Calculated properties

When gaseous InCl2(NiPr2) (name: dichloro(diisopropylamido)indium) is calculated with binary-encounter-Bethe (BEB) theory on Hartree-Fock orbitals with an ωB97M-V threshold (remark: not checked against measurements), the total electron-impact ionization cross section at the peak is 26.9 Å² and the E(σ$_{max}$) for electron-impact ionization is 76 eV.
When LaRh$_{2}$Si$_{2}$ [I4/mmm, tetragonal] (at the r2SCAN equilibrium geometry) is calculated with HSE06 + Boltzmann transport with a constant mean free path (remark: not checked against measurements), the transverse ordinary magnetoresistance Δρ/ρ$_{0}$ (three-axis mean, B × mean free path = 100 T·nm) is 0.63 %, the transverse ordinary magnetoresistance Δρ/ρ$_{0}$ (three-axis mean, B × mean free path = 1000 T·nm) is 17 %, the longitudinal orbital magnetoresistance Δρ/ρ at Bℓ = 100 T nm, averaged over three axes is 0.21 % and the longitudinal orbital magnetoresistance Δρ/ρ at Bℓ = 1000 T nm, averaged over three axes is 11 %.
When the reaction Ir(Me-amd)(CO)* → Ir(CO)* + Me-amd* on Si-terminated IrSi(011) (axes b < a < c) (Me-amd: N,N'-dimethylacetamidinate) is calculated with r2SCAN+rVV10//rev-vdW-DF2 (remark: this method puts whole depositions too far uphill), the reaction energy with each species adsorbed separately is -0.09 eV.
We ran r2SCAN meta-GGA on the 13 non-hydroxyl O atoms (those within 4 Å of the defect) at interstitial H (charge +1; as a hydroxyl; nearest metals Ga at 2.5 Å, Zn at 2.5 Å, Zn at 2.5 Å, Zn at 2.6 Å and Ga at 3.0 Å) in InGaZnO$_{4}$ in the amorphous phase (remark: not checked against measurements; a learned potential made the glass; without the cell's charged background, about 0.2 eV higher per unit of positive charge) and found that its average initial-state O 1s core-level binding energy shift relative to the same atoms in the defect-free structure is 0.16 eV.
When adsorbed AlCl on the (110) surface of tungsten (periodic surface cell of 1.14 square nanometres) is calculated with rev-vdW-DF2 (remark: not checked against measurements; a forced packing, past saturation), the average binding energy per adsorbate at 13.2 per nm², with negative meaning bound is -2.32 eV.
When an isolated Cu adatom on Mo(110) with 25% Ta in the top layer is calculated with r2SCAN+rVV10 (remark: the added element's arrangement is assumed), the nearest-neighbor Mo distance at the saddle point of the minimum-barrier hop is 2.45 Å, the height h at the TS of the most favorable hop, above the top atom of the clean surface is 2.02 Å, the atoms-in-molecules (AIM) charge at the saddle point of the minimum-barrier hop is -0.27 e and the absolute Hirshfeld spin moment of the adatom at the saddle point of the easiest hop is 0.00 Bohr magnetons.
When rutile-structured TiO$_{2}$ with 1 barium substituted for titanium and 1 missing oxygen atom per 8 formula units (energetically most favorable arrangement found, stress-free monoclinic cell (Cm)) is calculated with r2SCAN+rVV10 (remark: not checked against measurements; the rutile cell is partly reconstructed), the O character of the VBM is 0.95, the fractional contribution of titanium to the conduction band edge is 0.93 and the fractional contribution of oxygen to the conduction band edge is 0.07.
When the gas-phase reaction GeH2 → Ge + H2 is calculated with r2SCAN-D4//PBE0-D3(BJ) (remark: not checked against measurements), the reaction enthalpy change, ΔH$_{rxn}$ (298 K) is 124.2 kJ mol⁻¹.
When interstitial Ru in diamond cubic Si [Fd-3m] (charge 0, spin 1, about Td symmetry, nucleus: Si with 4 Si at 2.36 Å, 6.08 Å from the atom with the most spin, mean of 24 alike) is calculated with HSE06 hybrid DFT (remark: the isotropic part lacks core polarization), the ²⁹Si isotropic hyperfine coupling constant is -0.77 MHz and the axial component b of the ²⁹Si hyperfine tensor (A∥ = a + 2b) is -0.27 MHz.
When one Ni atom on a free-standing trigonal-prismatic (1H) WS$_{2}$ monolayer lacking one S atom in the upper face and the S atom directly beneath it is calculated with rev-vdW-DF2 on r2SCAN+rVV10 geometries (remark: the same calculation in r2SCAN+rVV10 missed its lab check), the E$_{b}$ at the lowest-energy site, relative to the free atom (positive = bound) is 4.17 eV, the transition-state energy for penetration relative to the free atom is -1.45 eV, the energy of the lowest-energy site referenced to the adatom on the pristine sheet is -1.01 eV and the relative energy of the pass-through transition state (zero: adatom on pristine sheet) is 1.71 eV.
When the wet-etch step in which HCl in water breaks the Ge-F bond of Ge(OH)$_{3}$-F (3 extra explicit H2O, [preassociated etchant] = 1 M, associative mechanism) is calculated with r2SCAN-D4/SMD//B3LYP-D4 (remark: this method missed its lab check), the relative Gibbs energy of the pre-reactive complex (25 °C, separated reactants as zero) is 10.7 kJ mol⁻¹, the Gibbs free energy of the first transition state (Ge-Cl bond formation) relative to the separated reactants at 25 °C is 16.0 kJ mol⁻¹, the ΔG(separated reactants → intermediate adduct) at 25 °C is 0.7 kJ mol⁻¹, the ΔG‡ of the second TS (Ge–F scission with H transfer, 25 °C) measured from the separated reactants is 26.5 kJ mol⁻¹ and the relative free energy of the product complex (PC) at 25 °C, with the sum of the isolated reactants set to zero is 11.4 kJ mol⁻¹.
We ran HSE06 hybrid DFT on O-deficient site (V_O) with added F close to the a-Al$_{2}$O$_{3}$/a-InGaZnO$_{4}$ interface (d$_{int}$ = 0.6 Å (in a-Al$_{2}$O$_{3}$, from interface #1)) (remark: one site in one model; a lower structure may be missing; not checked against measurements) and found that its F binding energy with E$_{F}$ at the valence band edge of a-InGaZnO$_{4}$ (free-atom reference, positive = bound) is 1.99 eV, its energy gain on capture of a free F atom (positive if bound), Fermi level at the centre of the a-InGaZnO$_{4}$ gap is 3.30 eV and its binding energy E$_{b}$ referenced to an isolated F atom, positive for a bound state, for the Fermi level at the conduction band minimum of amorphous InGaZnO$_{4}$ is 4.61 eV.